Formula; Space group; Functional; Result; experimental value
K1 O12 Ti6; I4/m, No. 87; r2SCAN meta-GGA; "density 3.75 g/cm³; cohesive energy 6.56 eV/atom; states at Fermi level 0.377 per eV per atom"; -
nickel orthoborate kotoite; -; r²SCAN+U; "density 4.86 g/cm³; energy above competing phases -11 meV/atom"; -
γ-lithium beryllium silicate; -; r²SCAN+rVV10; "density 2.67 g/cm³; energy above competing phases 10 meV/atom; cohesive energy 5.76 eV/atom"; Li2BeSiO4 (liberite, Pc): density 2.688 g/cm³
Ge1 Hf1 Te4; Cmc21, No. 36; r²SCAN+D4; "density 7.00 g/cm³; energy above competing phases -13 meV/atom"; density 7.35 g/cm³ (orthorhombic, 113 K, X-ray density)